Calculated properties

Q: What does DD-RSH-CAM give for a Hf dopant on a Cd site (HfCd) in wurtzite CdS (remark: a further charge may be stable)?
A: The maximum stable charge state is 2 e and the lowest stable defect charge state is 0.00 e.

Q: What does r2SCAN with HSE06 band edges give for a Gd dopant on a Zr site (GdZr) in ordered Hf₀.₅Zr₀.₅O₂ (No. 65) (remark: a further charge may be stable; this method missed its lab check)?
A: The maximum stable charge state is 0.00 e and the lowest stable defect charge state is -1 e.

Task: estimate the DD-RSH-CAM result for a Sn dopant on a Sb site (SnSb) in B3 AlSb (remark: a lower state may be missing; a further charge may be stable; this method missed its lab check).
Answer: maximum stable charge state 0.00 e and lowest stable defect charge state -1 e

Q: What does HSE06 give for a Si dopant on a Ta site (SiTa) in ferroelectric LiTaO₃ (No. 161) (remark: not checked against measurements)?
A: The maximum stable charge state is 3 e and the lowest stable defect charge state is -1 e.

Q: What does HSE06 give for interstitial C in rhombohedral Sb2Te3 (R-3m) (remark: a lower state may be missing; this method missed its lab check)?
A: The maximum stable charge state is 0.00 e and the lowest stable defect charge state is -2 e.

Task: estimate the HSE06 result for Fe on Zr's site in monoclinic ZrO2 (P21/c) (remark: a further charge may be stable; this method missed its lab check).
Answer: maximum stable charge state 2 e and lowest stable defect charge state -2 e

Q: What does DD-RSH-CAM give for a substitutional Hf dopant (HfGe) in diamond-cubic Ge (No. 227) (remark: a charge may not be stable; a further charge may be stable; this method missed its lab check)?
A: The maximum stable charge state is 0.00 e and the lowest stable defect charge state is -1 e.

Q: What does HSE06 give for a Na dopant on a B site (NaB) in zinc-blende BP (No. 216) (remark: a charge may not be stable)?
A: The maximum stable charge state is 2 e and the lowest stable defect charge state is -2 e.

Task: estimate the HSE06 result for Co at an interstitial site (Coᵢ) in molybdenite (MoS₂) (No. 194) (remark: a lower state may be missing; this method missed its lab check).
Answer: maximum stable charge state 1 e

Task: estimate the r2SCAN with HSE06 band edges result for F at an interstitial site (Fᵢ) in tetragonal HfO₂ (remark: a lower state may be missing; a charge may not be stable; a further charge may be stable).
Answer: maximum stable charge state 3 e

Q: What does HSE06 give for a P dopant on an Al site (PAl) in ordered In₀.₇₅Al₀.₂₅As (No. 215) (alloy with ordered site occupancies)?
A: The maximum stable charge state is 2 e and the lowest stable defect charge state is 0.00 e.

Q: What does DD-RSH-CAM give for a Zn dopant on an Al site (ZnAl) in wurtzite AlN (No. 186) (remark: a lower state may be missing; a further charge may be stable; this method missed its lab check)?
A: The maximum stable charge state is 1 e and the lowest stable defect charge state is -1 e.

Q: What does HSE06 give for a H dopant on an O site (HO) in B-Nb₂O₅ (No. 15) (8f position, CN = 2 (Nb), average neighbour distance 1.94 Å) (remark: a further charge may be stable; this method missed its lab check)?
A: The maximum stable charge state is 1 e and the lowest stable defect charge state is 0.00 e.

Task: estimate the r2SCAN+rVV10 with HSE06 band edges result for Na on Sb's site in orthorhombic Sb2Se3 (Pnma) (on the 4c site with 6 Se neighbours at a mean 2.95 Å) (remark: a further charge may be stable).
Answer: maximum stable charge state 0.00 e and lowest stable defect charge state -2 e

Q: What does HSE06 give for C on In's site in bixbyite In2O3 (Ia-3) (on the 24d site with 6 O neighbours at a mean 2.19 Å) (remark: this method missed its lab check)?
A: The maximum stable charge state is 1 e and the lowest stable defect charge state is 0.00 e.

Q: What does HSE06 give for an Au dopant on an Al site (AuAl) in ordered In₀.₁₂₅Al₀.₈₇₅N (No. 8) (atomically ordered alloy, substitution at the 4b Wyckoff site, 4 neighbouring N atoms, average site–N distance 1.90 Å) (remark: a lower state may be missing)?
A: The maximum stable charge state is 1 e.

Task: estimate the DD-RSH-CAM result for interstitial K in Zn2SnO4 (P4122) (remark: a lower state may be missing; this method missed its lab check).
Answer: maximum stable charge state 1 e and lowest stable defect charge state 0.00 e

Q: What does HSE06 give for Sn on Y's site in YAl3N4 (Cm) (an ordered alloy) (remark: a lower state may be missing; a further charge may be stable; this method missed its lab check)?
A: The maximum stable charge state is 1 e and the lowest stable defect charge state is 0.00 e.

Task: estimate the DD-RSH-CAM result for Ta on Mg's site in rutile MgF2 (P42/mnm).
Answer: maximum stable charge state 3 e and lowest stable defect charge state -1 e

Task: estimate the r2SCAN with HSE06 band edges result for a Zr dopant on a Ga site (ZrGa) in ZnInGaO₄ (No. 160) (remark: a further charge may be stable; this method missed its lab check).
Answer: maximum stable charge state 1 e and lowest stable defect charge state 0.00 e

Task: estimate the r2SCAN+rVV10 with HSE06 band edges result for interstitial Na in α-SnO (P4/nmm) (remark: a lower state may be missing; this method missed its lab check).
Answer: maximum stable charge state 1 e and lowest stable defect charge state 0.00 e

Task: estimate the r2SCAN with HSE06 band edges result for an As dopant on a Si site (AsSi) in beta-Si₃N₄ (No. 176) (remark: a further charge may be stable; this method missed its lab check).
Answer: maximum stable charge state 1 e and lowest stable defect charge state -3 e

Q: What does r2SCAN+rVV10 with HSE06 band edges give for Zn at an interstitial site (Znᵢ) in rhombohedral GeTe (remark: a lower state may be missing; a further charge may be stable; this method missed its lab check)?
A: The maximum stable charge state is 2 e and the lowest stable defect charge state is 0.00 e.

Task: estimate the HSE06 result for a H dopant on an O site (HO) in anatase TiO₂ (remark: a further charge may be stable; this method missed its lab check).
Answer: maximum stable charge state 1 e and lowest stable defect charge state 0.00 e

Task: estimate the DD-RSH-CAM result for F at an interstitial site (Fᵢ) in ordered InAs₀.₂₅P₀.₇₅ (No. 215) (alloy with ordered site occupancies) (remark: a lower state may be missing; a further charge may be stable; this method missed its lab check).
Answer: maximum stable charge state 1 e and lowest stable defect charge state -1 e

Task: estimate the HSE06 result for a Ti dopant on a W site (TiW) in 2H-WSe₂ (remark: a lower state may be missing; this method missed its lab check).
Answer: maximum stable charge state 0.00 e

Task: estimate the DD-RSH-CAM result for F on O's site in Dy2O3 (Ia-3) (remark: a lower state may be missing; a further charge may be stable; this method missed its lab check).
Answer: maximum stable charge state 1 e and lowest stable defect charge state -1 e

Task: estimate the DD-RSH-CAM result for a Ge dopant on a Hf site (GeHf) in 1T-HfS₂ (No. 164) (remark: a charge may not be stable).
Answer: maximum stable charge state 2 e

Task: estimate the HSE06 result for Li at an interstitial site (Liᵢ) in c-BAs (remark: a lower state may be missing; this method missed its lab check).
Answer: maximum stable charge state 1 e and lowest stable defect charge state 0.00 e

Task: estimate the r2SCAN with HSE06 band edges result for a Ga dopant on a Si site (GaSi) in Si₂ON₂ (No. 36) (remark: a further charge may be stable; this method missed its lab check).
Answer: maximum stable charge state 0.00 e and lowest stable defect charge state -3 e

Task: estimate the DD-RSH-CAM result for Sn on Sb's site in zinc-blende InSb (F-43m) (remark: this method missed its lab check).
Answer: maximum stable charge state 0.00 e and lowest stable defect charge state -1 e

Q: What does HSE06 give for a Mg dopant on a Ga site (MgGa) in cubic GaAs (remark: not checked against measurements)?
A: The maximum stable charge state is 0.00 e and the lowest stable defect charge state is -1 e.